Calculated properties

Na2CO3 in C2/m, +1% biaxial strain in the (010) plane by DFT (PBE) → longest distance from C to its first shell of neighbours 1.303 Å, strain normal to the (010) plane -0.525 %
Co2C in Pnnm by r2SCAN meta-GGA → longest distance from C to its first shell of neighbours 1.888 Å
VCrB₇C in Pm, under biaxial strain of +1.5% in the (001) plane by DFT (PBEsol) → longest distance from C to its first shell of neighbours 1.804 Å, strain normal to the (001) plane -0.293 %
Ti₅NbC₃N₃ in Cm, -1.6% uniaxial strain parallel to [100] by r2SCAN meta-GGA → longest distance from C to its first shell of neighbours 2.173 Å, mean transverse strain 0.369 %
Ti₂CN in Pmm2, +0.8% uniaxial strain parallel to [010] by r2SCAN meta-GGA → longest distance from C to its first shell of neighbours 2.189 Å, mean transverse strain -0.145 %
Hf2Zr2CN3 in Imm2, +1% biaxial strain in the (010) plane by DFT (PBEsol) → longest distance from C to its first shell of neighbours 2.297 Å, strain normal to the (010) plane -0.349 %
ZnSnCSe in I2₁2₁2₁, -1.5% uniaxial strain parallel to [010] by DFT (PBE) → longest distance from C to its first shell of neighbours 2.180 Å, mean transverse strain 0.564 %
TaNbCN in Cm, -3.6% uniaxial strain parallel to [010] by DFT (PBEsol) → longest distance from C to its first shell of neighbours 2.247 Å, mean transverse strain 0.920 %